* TiZr₂O₆ in C222, no. 21: optB88-vdW volume 23.4 Å^3/atom
* Hf₂SnSiO₈ in Cmmm, no. 65: DFT (r2SCAN) volume 11.1 Å^3/atom
* Ti₃VSi₂Ge₂ in Pmmm, no. 47: PET-OMAD-S (machine-learned potential) formation energy per atom -0.49 eV per atom
* WS₂, 2D form, ε_xx = +4.5%, other strain components zero, x ∥ shortest lattice vector: rSCAN CBM depth below vacuum 4.49 eV
* Ti₃VSi₈ in C222, no. 21: optB86b-vdW DOS within ~0.4 eV of E_F 0.329 states/eV per atom
* GeSi4C4Sn in P3m1, -0.8% biaxial strain in the (11-20) plane: DFT-PBE strain perpendicular to the (112̄0) plane 0.546 %
* Cu2Ga2SSe3 in P3m1: DFT (LDA) formation energy per atom -0.21 eV per atom
* Li₄SiGeO₆ in Cm, no. 8, uniaxial strain ∥ [001]: +2.4%, transverse dimensions constant: GLLB-SC (remark: doubtful: the differences between the cells may be largely numerical noise or rounding) reciprocal of the direction-averaged inverse hole effective mass 4.072 m₀